1. the reaction SiH4* → SiH3* + H* on Si-terminated NbSi2(10-12) precovered with 6.5 Br per nm², 1.53 nm² cell: RPBE//rev-vdW-DF2 (remark: the surface itself rearranges; the reactant is unbound in this method, so this means little) activation barrier relative to the adsorbed reactant 1.08 eV
2. inward-diffusion transition state of P at the Si-terminated tetragonal WSi₂(112) surface, 1.2 P atoms/nm², between its most stable site on the surface and that up to 2.15 Å deep: rev-vdW-DF2 (remark: rough, as the saddle is mainly a motion of other atoms; the saddle leads to a state with a displaced host atom) lower frequency of the two P modes orthogonal to the reaction coordinate in a rigid host 360 cm^-1, P vibrational frequency (higher of two transverse modes, frozen lattice) 408 cm^-1
3. a-InGaZnO (In:Ga:Zn = 1:1:4), Zn atom (bonded to 4 O; 2.81 Å from the defect) at interstitial H (charge -1; as a hydroxyl; nearest metals Zn at 2.5 Å, Zn at 2.5 Å, In at 2.7 Å, Zn at 2.7 Å and Zn at 2.8 Å): r²SCAN (remark: such values missed their lab check; a learned potential made the glass; metals trap two of the electrons, and in HSE06 such forms are almost never as stable as charge +1; includes a lasting rearrangement of the glass) ⁶⁷Zn quadrupole coupling constant (C_Q) -25.2 MHz, EFG asymmetry parameter η 0.57
4. perovskite-type BaTiO₃ in which lanthanum replaces 4 of the barium atoms and gallium replaces 4 of the titanium atoms in 8 formula units, one quasi-random cell, stress-free, space group Cc, pseudocubic axes a ≤ b ≤ c: LDA (remark: the same calculation in PBEsol on the r2SCAN+rVV10 structure missed its lab check) a-axis high-frequency permittivity ε_∞ 5.62, b-axis optical permittivity 5.62, high-frequency relative permittivity parallel to the c axis 5.68
5. rhombohedral AlLaO₃ (R3̄c, no. 167), N dopant on an O site (N_{O}), net spin 2 μB at charge +1 and 1 μB at charge 0: HSE (remark: one charge is never the lowest (negative U); the spin is unsure) ΔQ (+1/0) 2.59 amu^½ Å, ΔR_max between charge states +1 and 0 0.12 angstrom
6. solid Li2Pb2(OtBu)6, molecular crystal, space group P21/c, 2 formula units per primitive cell: rev-vdW-DF2 density 1.751 g/cm³, length of the crystallographic unique axis 18.292 angstrom
7. CaF₂ (111), reaction Ca(OCH3)* + F* + CH3OH(g) → Ca(OCH3)2* + HF(g) at a top Ca atom (originally bonded to 7 F), 1.52 nm² cell: RPBE//r²SCAN+rVV10 (remark: not checked against measurements) ligand uptake energy (negative = exothermic) 0.93 eV
8. gaseous ZrEtCl2, name: dichloro(ethyl)zirconium: binary-encounter-Bethe (BEB) theory on G0W0 levels//ωB97X-D3(BJ) (remark: not checked against measurements) total electron ionization (EI) cross-section maximum 18.2 Å², electron energy at the ionization cross section maximum 68 eV
9. amorphous Ga-Zn oxide (Ga:Zn = 5:1), O atom (bonded to 3 Ga; 2.32 Å from the defect) at an O vacancy (charge +2; the missing O was bonded to 4 Ga; nearest metals Ga at 2.0 Å, Ga at 2.1 Å, Ga at 2.3 Å, Ga at 2.4 Å and Ga at 3.6 Å): HSE06 on r²SCAN geometries (remark: such values missed their lab check; a learned potential made the glass) ¹⁷O quadrupole coupling constant (C_Q) 6.77 MHz
10. Al₃Sc (Pm3̄m, no. 221), L12 structure, in compression along [100], other stresses relaxed: GGA-PBEsol (remark: not checked against measurements) theoretical compressive strength at the first true-stress peak 18.2 GPa, engineering compressive strain at the ideal compressive strength 11.5 %
11. free-standing (010) slab of monoclinic (P21/c) Hf₀.₅Zr₀.₅O₂ with 5 cation layers, Hf and Zr in alternate planes, bare: HSE06 on r²SCAN+rVV10 geometries (remark: not checked against measurements; the k-mesh can miss a band edge) two-surface average ionization energy (IE) 8.86 eV, depth of the conduction band minimum below the vacuum level, averaged over both faces 4.08 eV
12. hydroxylated monoclinic HfO2(001), with 7.6 bridging OH per nm², etch step *Hf + *OH + HF(g) + NH3(g) → *Hf-F + H2O(g) + NH3(g) (HF turning OH into H2O, with NH3 as the proton's relay), 1.06 nm² cell: ωB97M-V//r²SCAN+rVV10 (remark: not checked against measurements; the product is barely a minimum) reaction energy before product desorption, relative to the separated reactants -1.48 eV
13. an extra H atom in amorphous Ru37Ta37N26, mean over cells, no tunneling: r²SCAN + harmonic transition-state theory (remark: not checked against measurements; for H in metallic glasses such barriers are mostly above the measured ones; a learned potential made the glass; may be off by several orders of magnitude) decadic logarithm of the 25 °C diffusion constant in m²/s -20.4, decadic logarithm of the 100 °C diffusion constant in m²/s -17.6, decadic logarithm of the 400 °C diffusion constant in m²/s -12.7
14. free-standing (1̄11) slab of monoclinic (P21/c) HfO₂ with 6 cation layers, with 2 H2O taken up on each face, doped with 1 Si for Hf per 44 Å² cell, dopants in the middle layers: r²SCAN+rVV10 (remark: not checked against measurements) ECN_av(Si) 5.3, average Si bond length 1.813 angstrom, average net Bader charge per Si atom 3.20 e, average change in bond vectors far from the dopants 0.04 angstrom
15. reaction Co(iPr-amd)2* → Co(CH3CH(CH3)NC(CH2)NCH(CH3)CH3)(iPr-amd)* + H* on Si-terminated CoSi2(111) precovered with 6.1 H per nm², 1.49 nm² cell, iPr-amd: N,N'-diisopropylacetamidinate: rev-vdW-DF2 (remark: this method missed its lab check on clean surfaces' barriers; the clean surface was searched harder than the layer) ΔE_TS relative to the clean surface (gas-phase reference for both) 0.68 eV
16. wurtzite Al0.67Sc0.33N with Zn on 4.17% of the cation sites and Hf on 4.17% of the cation sites, stress-free, one quasi-random Al28Sc16Hf2Zn2N48 cell, uniform polarization reversal through the layered hexagonal structure: HSE06 on r²SCAN+rVV10 geometries (remark: not checked against measurements) switching barrier E_b 59.2 meV per formula unit